InGaAs2 (space group P3m1), on the lattice of InGaSb2 | hybrid DFT (HSE06) | calculated band gap: 0.00 eV [experiment: unstrained Ga0.5In0.5As (alloy, F-43m): band gap = 0.81 eV]
CaMg2Bi2 (space group P-3m1) | DFT (LDA) | calculated band gap: 0.49 eV
WMoO6 (space group Pm) | DFT (LDA) | calculated band gap: 1.02 eV
cubic TiBaO3, +1.5% equibiaxial strain in (110), other strain components zero | DFT-PBE | calculated band gap: 1.60 eV [experiment: unstrained TiBaO3 (Pm-3m): band gap = 3.41 eV (thermal gap from high-temperature equilibrium conductivity (above 600 C), conductivity minimum vs PO2)]